First-principles data

Task: estimate the optB88-vdW result for BaAg2SiSe2S2 [Fmm2] (remark: doubtful: the cell and its end members may not have kept one structure).
Answer: energy of mixing from BaAg2SiSe4 and BaAg2SiS4 in the I-42m structure 6.515 meV/atom